{"formula": "Y2PtSi3", "sg": "P6/mmm", "case": "Co substituting for Pt, 1 in 4", "xc": "TM", "D(E) averaged from about 0.4 eV below to about 0.4 eV above EF [states/eV per atom]": 0.369}
{"formula": "ramsdellite TiO2", "sg": "Pnma", "case": "W substituting for Ti, 1 in 8", "xc": "r2SCAN meta-GGA", "remark": "doubtful: differences from other cells or methods may come from unequal k-meshes, smearings or other settings", "largest local magnetic moment (spin contribution) [μ_B]": 0.566}
{"formula": "Ga₇P₃As₂Sb₂", "sg": "Cm", "case": "neutral fluorine interstitial, supercell size: 42 atoms, reference: pure elements", "xc": "SevenNet-0 (machine-learned potential)", "E_form [eV]": -1.85}
{"formula": "YTaCo4B4", "sg": "P4/mmm", "case": "neutral B vacancy (4-fold site), 40-atom cell, from the pure elements", "xc": "MACE-MPA-0 (machine-learned potential)", "E_form [eV]": 1.97}
{"formula": "La2Pd6B", "sg": "R-3m", "case": "P substituting for B, 1 in 4", "xc": "HSE06 hybrid DFT", "D(E) averaged from about 0.4 eV below to about 0.4 eV above EF [states/eV per atom]": 0.220}
{"formula": "Ba3W2O9", "sg": "R-3c", "case": "Lu substituting for Ba, 1 in 6", "xc": "DSH", "theoretical widest gap in the density of states around EF [eV]": 4.340, "theoretical HOMO-LUMO gap [eV]": 1.642, "total magnetic moment per cell [μ_B]": 1, "largest local magnetic moment (spin contribution) [μ_B]": 0.383}
{"formula": "RbKMnF₆", "sg": "F4̄3m", "case": "neutral rubidium vacancy, supercell size: 36 atoms, reference: pure elements", "xc": "r²SCAN+rVV10", "E_form [eV]": 7.45}
{"formula": "TiTaPtAl₃ (010)", "sg": "Amm2", "case": "t_film = 11.6 Å", "xc": "r2SCAN meta-GGA", "electron work function [eV]": 4.24}
{"formula": "ScRuPtSn", "sg": "I4̄m2", "xc": "DFT (PBEsol)", "D(E) averaged from about 0.4 eV below to about 0.4 eV above EF [states/eV per atom]": 0.294}
{"formula": "HfNb11", "sg": "Cmmm", "case": "(010) surface, 20.9 Å film", "xc": "r2SCAN meta-GGA", "D(E) averaged from about 0.2 eV below to about 0.2 eV above EF [states/eV per atom]": 1.377}
{"formula": "HfPt₅Al", "sg": "P4/mmm", "case": "neutral platinum antisite on the hafnium site, supercell size: 28 atoms, reference: pure elements", "xc": "r²SCAN+SOC", "remark": "doubtful: it includes the strain energy of another functional's geometry", "E_form [eV]": 5.36}
{"formula": "Ru₄Zn₂SnGe", "sg": "P4/mmm", "xc": "PBEsol+DMFT", "largest persistent d-electron local moment in the paramagnet [μ_B]": 0.183, "highest instantaneous on-site magnetic moment of the d electrons [μ_B]": 1.433}
{"formula": "wolframite-type scandium orthotantalate", "case": "lutetium substituting for tantalum, 12.5% Lu substitution", "xc": "r2SCAN meta-GGA", "theoretical widest gap in the density of states around EF [eV]": 3.828, "theoretical HOMO-LUMO gap [eV]": 0.380}
{"formula": "In₂CrAlO₆", "sg": "R3", "xc": "MACE-MPA-0 (machine-learned potential)", "modulus of rigidity (Hill average) [GPa]": 84.73, "E_VRH [GPa]": 220.0, "stiffness matrix element C11 [GPa]": 328.6, "stiffness matrix element C12 [GPa]": 155.8, "stiffness matrix element C13 [GPa]": 110.4, "stiffness matrix element C33 [GPa]": 250.9}
{"formula": "Hf₄Ni₄Si₅Ge₃", "sg": "Cm", "xc": "PET-OMat-S (machine-learned potential)", "V/N [A^3/atom]": 15.1}
{"formula": "KBiSSe", "sg": "R3m", "xc": "HSE06 hybrid DFT", "V/N [A^3/atom]": 28.9}
{"formula": "Ir₂Cu₃Al₃ (112̄0)", "sg": "P3m1", "case": "t_film = 4.2 Å", "xc": "HSE06 hybrid DFT", "theoretical band gap [eV]": 0.00}
{"formula": "LiCu₃MnSe₄", "sg": "P4̄3m", "case": "neutral lithium vacancy, supercell size: 36 atoms, reference: pure elements", "xc": "DFT (PBEsol)", "E_form [eV]": 1.50}
{"formula": "ScIrO₄ (001)", "sg": "P2₁/c", "case": "t_film = 10.6 Å", "xc": "HSE06 hybrid DFT", "remark": "doubtful: it includes the strain energy of another functional's geometry", "surface energy per unit area [J m⁻²]": 1.21}
{"formula": "CaSnO3", "sg": "R-3", "case": "Co substituting for Sn, 1 in 8", "xc": "r²SCAN+rVV10", "total magnetic moment per cell [μ_B]": 5, "largest local magnetic moment (spin contribution) [μ_B]": 3.217}
{"formula": "CuAlGe", "sg": "F-43m", "xc": "r2SCAN meta-GGA", "ΔEf [eV/atom]": -0.07}
{"formula": "ZrTeHI", "sg": "R3m", "xc": "DFT-LDA", "V/N [A^3/atom]": 21.8}
{"formula": "cubic Laves phase NbCo₂", "case": "silicon substituting for cobalt, 1/16 substitution", "xc": "DFT-LDA", "remark": "doubtful: it includes the strain energy of another functional's geometry", "energy of substitution [eV]": -1.84}
{"formula": "Tl₂MnSnTe₄", "sg": "I4̄2m", "xc": "PBEsol+DMFT", "remark": "not the ground state", "largest persistent d-electron local moment in the paramagnet [μ_B]": 4.812, "highest instantaneous on-site magnetic moment of the d electrons [μ_B]": 4.832}